DFT results

Q: What does Boltzmann equation in r2SCAN+U give for GaCrO₃ (C2/c, no. 15)?
A: The off-diagonal share of the phonon thermal conductivity at room temperature in an r2SCAN+U BTE calculation is 2.45 % and the r2SCAN+U average phonon linewidth-to-frequency ratio at room temperature is 0.9 %.

Task: estimate the Boltzmann equation in r2SCAN+U result for infinite-layer SrCuO2 (P4/mmm).
Answer: off-diagonal share of the phonon thermal conductivity at room temperature in an r2SCAN+U BTE calculation 2.61 % and mean phonon Γ/ω at room temperature (r2SCAN+U BTE) 2.31 %

Q: What does Boltzmann equation in r2SCAN+U give for Cu₆CrO₈ (Fm3̄m, no. 225)?
A: The off-diagonal share of the phonon thermal conductivity at room temperature in an r2SCAN+U BTE calculation is 2.60 % and the r2SCAN+U average phonon linewidth-to-frequency ratio at room temperature is 1.4 %.

Q: What does Boltzmann equation in r2SCAN+U give for Bi₂NiO₆ (P4₂/mnm, no. 136)?
A: The off-diagonal share of the phonon thermal conductivity at room temperature in an r2SCAN+U BTE calculation is 2.55 % and the mean phonon Γ/ω at room temperature (r2SCAN+U BTE) is 1.34 %.